Simulation summary

Crystal; System; Theory; Remark; Harmonic wavenumber [cm⁻¹]
amorphous SiO2 with 4.1 OH per nm²; "band of the bend of OH bonded to Si (mixed with the Si-O stretch of O bonded to Hf and Si; Si-O stretch of OH bonded to Si; the higher in wavenumber of 2 such; one mode per cell) at the reacting site after the step O-H* + (O)2Hf(C5H5)(NMe2)* → (O)3Hf(C5H5)* + HNMe2 (earlier: HfCp(NMe2)3 binds at O-H and loses NMe2 as HNMe2, then the grafted group loses NMe2 as HNMe2 to another O-H), 1.5 nm² cell"; PBEsol; "such values missed their lab check in r2SCAN+rVV10; one small patch, and a learned potential made the glass; the product may have lower forms"; 995